DFT results

Within PET-OMAD-S (machine-learned potential), L10 NiZn in P4/mmm (-1.6% biaxial strain in the (001) plane) (remark: without LO-TO splitting) is found to have a highest zone-center phonon of 267 cm-1.

GeSi7 in Pmm2 (external pressure of 1 GPa) was studied in PET-OMat-S (machine-learned potential) (remark: without LO-TO splitting), where its highest zone-center phonon equals 503 cm-1.

Within rigid-ion Morse (force field), SnGeO4 in Cmmm (remark: without LO-TO splitting) is found to have a highest zone-center phonon of 917 cm-1.

Within GGA-PBE, SrPbCl4 in R-3m (remark: without LO-TO splitting) is found to have a highest zone-center phonon of 172 cm-1.

LaSbO3 in P2_1/m (fixed LaAsO3 cell) was studied in GGA-PBE (remark: without LO-TO splitting), where its highest zone-center phonon equals 682 cm-1.

Within MEAM (force field), B2 NiMn (external pressure of 10 GPa) (remark: without LO-TO splitting) is found to have a highest zone-center phonon of 340 cm-1.

Within MACE-MPA-0 (machine-learned potential), Ba2PbZrO6 in P4/mmm (remark: without LO-TO splitting) is found to have a highest zone-center phonon of 677 cm-1.

B3P2As in Cmc2_1 was studied in SevenNet-l3i5 (machine-learned potential) (remark: without LO-TO splitting), where its highest zone-center phonon equals 729 cm-1.